Calculated properties

TiCrAgS4 [P2/m] / r²SCAN shifted to the HSE06 gap / computed excess of the optical onset over the energy gap: 0.01 eV / direct-transition absorption onset at α = 10 × 10⁴ cm⁻¹: 1.45 eV / α_direct at λ = 589 nm: 32 per μm / maximum theoretical PV efficiency for a 0.5-micrometer-thick absorber (direct absorption only): 30.9 %
Nb2Rb3S11 [P21/c] / r²SCAN+rVV10 shifted to the HSE06 gap / computed excess of the optical onset over the energy gap: 0.01 eV / direct-transition absorption onset at α = 10 × 10⁴ cm⁻¹: 2.87 eV / α_direct at λ = 589 nm: 0.00 per μm / maximum theoretical PV efficiency for a 0.5-micrometer-thick absorber (direct absorption only): 14.7 %
Ra2CuO3 [Immm] / r²SCAN shifted to the HSE06 gap / computed excess of the optical onset over the energy gap: 0.42 eV / direct-transition absorption onset at α = 10 × 10⁴ cm⁻¹: 2.92 eV / α_direct at λ = 589 nm: 0.00 per μm / maximum theoretical PV efficiency for a 0.5-micrometer-thick absorber (direct absorption only): 4.7 %
α-CoI2 [P-3m1] / r²SCAN+U+rVV10 shifted to the HSE06 gap / computed excess of the optical onset over the energy gap: 0.23 eV / direct-transition absorption onset at α = 10 × 10⁴ cm⁻¹: 3.33 eV / α_direct at λ = 589 nm: 0.00 per μm / maximum theoretical PV efficiency for a 0.5-micrometer-thick absorber (direct absorption only): 5.7 %
Pu2NaCs3O9 [P-3m1] / r²SCAN shifted to the HSE06 gap / computed excess of the optical onset over the energy gap: 0.09 eV / direct-transition absorption onset at α = 10 × 10⁴ cm⁻¹: 3.07 eV / α_direct at λ = 589 nm: 0.00 per μm / maximum theoretical PV efficiency for a 0.5-micrometer-thick absorber (direct absorption only): 7.1 %
ordered Al2CSe0.5S0.5 [I-4] / r²SCAN shifted to the HSE06 gap / computed excess of the optical onset over the energy gap: 1.51 eV / direct-transition absorption onset at α = 10 × 10⁴ cm⁻¹: 4.53 eV / α_direct at λ = 589 nm: 0.00 per μm / maximum theoretical PV efficiency for a 0.5-micrometer-thick absorber (direct absorption only): 1.2 %
AgBSe2 [P-1] / r²SCAN+rVV10 shifted to the HSE06 gap / computed excess of the optical onset over the energy gap: 0.20 eV / direct-transition absorption onset at α = 10 × 10⁴ cm⁻¹: 2.61 eV / α_direct at λ = 589 nm: 0.00 per μm / maximum theoretical PV efficiency for a 0.5-micrometer-thick absorber (direct absorption only): 10.8 %
C20H28S4 [P-1] / r²SCAN+rVV10 shifted to the HSE06 gap / computed excess of the optical onset over the energy gap: 0.04 eV / direct-transition absorption onset at α = 10 × 10⁴ cm⁻¹: 3.18 eV / α_direct at λ = 589 nm: 0.00 per μm / maximum theoretical PV efficiency for a 0.5-micrometer-thick absorber (direct absorption only): 10.8 %
Rb4OICl [Cmcm] / r²SCAN+rVV10 shifted to the HSE06 gap / computed excess of the optical onset over the energy gap: 0.64 eV / direct-transition absorption onset at α = 10 × 10⁴ cm⁻¹: 5.73 eV / α_direct at λ = 589 nm: 0.55 per μm / maximum theoretical PV efficiency for a 0.5-micrometer-thick absorber (direct absorption only): 12.6 %
Zn4KAs3 [R-3m] / r²SCAN shifted to the HSE06 gap / computed excess of the optical onset over the energy gap: 0.83 eV / direct-transition absorption onset at α = 10 × 10⁴ cm⁻¹: 1.90 eV / α_direct at λ = 589 nm: 27 per μm / maximum theoretical PV efficiency for a 0.5-micrometer-thick absorber (direct absorption only): 14.4 %
K2AgFeCl6 [P21/c] / r²SCAN+U+rVV10 shifted to the HSE06 gap / computed excess of the optical onset over the energy gap: 0.29 eV / direct-transition absorption onset at α = 10 × 10⁴ cm⁻¹: 2.55 eV / α_direct at λ = 589 nm: 0.00 per μm / maximum theoretical PV efficiency for a 0.5-micrometer-thick absorber (direct absorption only): 11.9 %
TaIrCsO6 [Imma] / r²SCAN shifted to the HSE06 gap / computed excess of the optical onset over the energy gap: 0.09 eV / direct-transition absorption onset at α = 10 × 10⁴ cm⁻¹: 1.91 eV / α_direct at λ = 589 nm: 11 per μm / maximum theoretical PV efficiency for a 0.5-micrometer-thick absorber (direct absorption only): 29.5 %